DFT-PBEsol predicts that a neutral In self-interstitial in NaScIn2Cl6 (space group #146) (supercell of 30 atoms) (remark: doubtful) has a net spin magnetisation per cell of 0.333 μB and a largest on-site spin moment of 0.049 μB.